PBEsol on r2SCAN+rVV10 geometries run on a free-standing (110) film of 4 cation layers cut from rutile (P42/mnm) TiO2, 2×1 cell, with 1 NH3 taken up on each face per 38 Å² cell (remark: not checked against measurements; these methods wrongly put other TiO2 phases below rutile) finished: energy relative to the bulk rutile (P42/mnm) phase and free NH3 at 0 K = 29.0 meV per cation